DFT results

cubic TiZrBa₂O₆ (Fm3̄m)
functional: HSE06
calculated smallest direct gap: 3.90 eV
density ρ: 6.23 g/cm^3
energy relative to the most stable decomposition products: 1 meV atom⁻¹

RbTaSe3 (Cmc21)
functional: HSEsol
calculated smallest direct gap: 0.34 eV
density ρ: 5.88 g/cm^3

MgBeSi2C3 (P63/mmc)
functional: PBE
calculated smallest direct gap: 2.82 eV

CuAl2AsN4 (I-4)
functional: r²SCANh
calculated smallest direct gap: 2.67 eV
density ρ: 4.88 g/cm^3

monoclinic MnTlF₄ (C2/c)
functional: r²SCAN+U
calculated smallest direct gap: 2.06 eV

orthorhombic BeB₂O₄ (Ibam)
functional: r²SCAN+rVV10
calculated smallest direct gap: 6.29 eV

monoclinic LaCm₃O₆ (C2/m)
functional: HSE06
calculated smallest direct gap: 4.46 eV

CrSCl (P-31m)
functional: r²SCAN+rVV10
calculated smallest direct gap: 1.28 eV

hexagonal WNiRbCl₆ (P6̄m2)
functional: r²SCAN+U+rVV10
calculated smallest direct gap: 2.88 eV

rhombohedral AlNdH₆ (R3̄m)
functional: HSE06
remark: 4f levels left out
calculated smallest direct gap: 3.78 eV

Ba3Zr2O7 (I4/mmm)
functional: HSE06
calculated smallest direct gap: 4.87 eV
density ρ: 6.13 g/cm^3
energy relative to the most stable decomposition products: -1 meV atom⁻¹

tetragonal AlTlI₄ (I4̄)
functional: HSE06
calculated smallest direct gap: 4.09 eV